Computed values

CsPo (Pbam) (+3% biaxial strain in the (001) plane, other dimensions held) was studied in optB88-vdW, where its hole conductivity effective mass (directional harmonic mean) equals 0.643 m_e.
Within TASK, CuInSnO₄ (Imma) is found to have a N(E) within ~0.4 eV of EF of 0.899 states/eV per atom.